{"compound": "Pm₂YSi₂", "space_group": "P4/mbm, tetragonal", "system": "compare: mixture", "method": "PBEsol against the same mixture relaxed again", "PBEsol energy relative to the mixture of competing phases [meV atom⁻¹]": -52}